First-principles data

Y₃Te₂Se₂ in C2/m was studied in the Boltzmann equation for a metal (on r²SCAN's electron-phonon coupling, with PBEsol's spin-orbit correction), where its electron mean free path λ at room temperature (r2SCAN, with any SOC correction) equals 8.5 nm, its phonon-limited electrical resistivity at room temperature (r2SCAN, including any spin-orbit correction) equals 41.32 μΩ cm, its 300 K resistivity of 8-nm-wide square nanowires from r2SCAN, corrected for spin-orbit interaction where applicable equals 56.6 μΩ cm, its Drude momentum relaxation time of electrons at room temperature in r2SCAN, with any spin-orbit coupling correction included equals 13.0 fs, its ratio of the largest to the smallest principal resistivity equals 1.79 and its phonon-limited electrical resistivity at room temperature in the lowest-resistivity direction equals 31.70 μΩ cm.

InTh₂ in I4/mcm was studied in the Boltzmann equation for a metal (on r²SCAN's electron-phonon coupling, with PBEsol's spin-orbit correction), where its electron mean free path λ at room temperature (r2SCAN, with any SOC correction) equals 4.3 nm, its phonon-limited electrical resistivity at room temperature (r2SCAN, including any spin-orbit correction) equals 54.79 μΩ cm, its 300 K resistivity of 8-nm-wide square nanowires from r2SCAN, corrected for spin-orbit interaction where applicable equals 54.8 μΩ cm, its Drude momentum relaxation time of electrons at room temperature in r2SCAN, with any spin-orbit coupling correction included equals 10.5 fs, its ratio of the largest to the smallest principal resistivity equals 1.90 and its phonon-limited electrical resistivity at room temperature in the lowest-resistivity direction equals 37.47 μΩ cm.

NiLa₂P in Cmcm was studied in phonons alone in r²SCAN, at 300 K, where its electron mean free path λ at room temperature (r2SCAN, with any SOC correction) equals 4.5 nm and its resistivity due to electron-phonon scattering at room temperature equals 71.34 μΩ cm.

Sc₄Se₃S₂ in C2/m was studied in phonons alone in r²SCAN, at 300 K, where its electron mean free path λ at room temperature (r2SCAN, with any SOC correction) equals 4.6 nm and its resistivity due to electron-phonon scattering at room temperature equals 52.02 μΩ cm.